Calculations on hexagonal Mo4VB15 (P-6m2) with DFT-PBE yield a magnetic moment of 0.00 μB/atom. Calculations on monoclinic ScLi4SbO6 (C2) with DFT-r2SCAN yield a magnetic moment of 0.00 μB/atom. Calculations on triclinic TlRb5O4 (P-1) with DFT-r2SCAN yield a magnetic moment of 0.00 μB/atom. Calculations on Be2PtS3 (P42/mmc) with HSEsol yield a magnetic moment of 0.00 μB/atom. Calculations on tetragonal ordered BeSe0.5S0.5 (I-42d) with r²SCAN+rVV10 yield a magnetic moment of 0.00 μB/atom. Calculations on CsMo3Te6 (P-1) with DFT-r2SCAN yield a magnetic moment of 0.00 μB/atom. With r²SCAN+rVV10, we obtain for Ag3AuTe2 (P21) a magnetic moment of 0.00 μB/atom. Calculations on LiAgS (P42/ncm) with DFT-r2SCAN yield a magnetic moment of 0.00 μB/atom. Calculations on rhombohedral Hf2SiTe2 (R3m) with r²SCAN+rVV10 yield a magnetic moment of 0.00 μB/atom. Calculations on orthorhombic lithium iron(III) oxide (Cccm) with DFT-r2SCAN yield a magnetic moment of 0.00 μB/atom. With DFT-PBE, we obtain for CaMg3(CO3)4 (R32) a magnetic moment of 0.00 μB/atom. With DFT-PBE, we obtain for orthorhombic Co2FeMnP2 (Pmn2_1) a magnetic moment of 0.85 μB/atom. With r²SCAN+rVV10, we obtain for hexagonal BiBS3 (P6_3) a magnetic moment of 0.00 μB/atom. Calculations on Al (Fm-3m) with DFT-PBE yield a magnetic moment of 0.00 μB/atom. With HSE06+D3, we obtain for tetragonal TiCl2F (P4_2/mmc) a magnetic moment of 0.00 μB/atom. Calculations on monoclinic TaMn2As2F3 (C2) with PBE0 yield a magnetic moment of 0.00 μB/atom. Calculations on Tb2PtGe2 (C2/m) with DFT-PBE (remark: 4f moments left out) yield a magnetic moment of 0.00 μB/atom. With DFT-PBE, we obtain for hexagonal TaBaS3 (P6_3/mmc) a magnetic moment of 0.00 μB/atom. With r²SCAN+rVV10, we obtain for rhombohedral Tc2Os2Sr3O12 (R32) a magnetic moment of 0.00 μB/atom. With DFT-PBE, we obtain for Sr(OCN)2 (Fdd2) a magnetic moment of 0.00 μB/atom. With r²SCAN+U, we obtain for monoclinic Hf2NiSrO6 (C2/m) (remark: the magnetic order is undecided) a magnetic moment of 0.20 μB/atom. Calculations on orthorhombic Hg5Pd6Mn4B4 (Immm) with DFT-r2SCAN (remark: the magnetic order is undecided) yield a magnetic moment of 0.00 μB/atom. Calculations on tetragonal HfCu2Tl2Te4 (P4_2/mcm) with r²SCAN+rVV10 yield a magnetic moment of 0.00 μB/atom. With DFT-r2SCAN, we obtain for hexagonal Re3CaB4 (P6_3/m) a magnetic moment of 0.00 μB/atom. Calculations on Ca2BeCrN4 (I-4) with r²SCAN+rVV10 yield a magnetic moment of 0.00 μB/atom. Calculations on cubic lithium borocarbide (F-43m) with DFT-r2SCAN yield a magnetic moment of 0.00 μB/atom. Calculations on scheelite lithium lutetium fluoride with DFT-HSE06 yield a magnetic moment of 0.00 μB/atom. Calculations on KBa2InO4 (I-42m) with r²SCANh yield a magnetic moment of 0.00 μB/atom. Calculations on VMo2Si6 (C222) with DFT-r2SCAN yield a magnetic moment of 0.00 μB/atom. Calculations on tetragonal AlPt4Sc (I4/mmm) with DFT-r2SCAN yield a magnetic moment of 0.00 μB/atom. Calculations on orthorhombic sodium ferrate(V) (Pmn2_1) with r²SCAN+U yield a magnetic moment of 0.00 μB/atom. With DFT-r2SCAN, we obtain for rhombohedral Ni3CoMg2 (R-3m) a magnetic moment of 0.47 μB/atom.